First-principles data

compound, system, method, C 2p share of the extra electron's orbital in the fragmented anion [%], O 2p share of the extra electron's orbital in the fragmented anion [%], share of the extra electron's orbital in the fragmented anion that lies outside the free atoms' occupied shells [%], root-mean-square radius of the extra electron's orbital in the fragmented anion [Å]
gaseous Ni(CO)3(py), name: tricarbonyl(pyridine)nickel, ωB97M-V//ωB97X-D3(BJ), 64, 24, 11, 2.3